According to r2SCAN+rVV10, a freestanding HfO$_{2}$ membrane with (001) faces and 6 cation layers, derived from the polar oIII polymorph (Pca2_1) (polar axis c, 1×2 cell, with 2 × (OH⁻ added on the positive face and H⁺ added on the negative face), doped with 1 Ta for Hf and 1 N for O per 52 Å² cell, dopants in the outermost cation layer at the polarization's negative face) (remark: not checked against measurements; includes a lasting rearrangement of the host) has an average effective coordination number (ECN) of tantalum atoms of 4.8, an average Ta–ligand distance in the first coordination shell of 1.948 Å, a mean Bader charge q$_{B}$ of tantalum of 2.85 e, a mean number of cations bound to NH2 of 2, a mean bond length of NH2 of 2.30 Å and a mean Bader charge of NH2 of -0.62 e.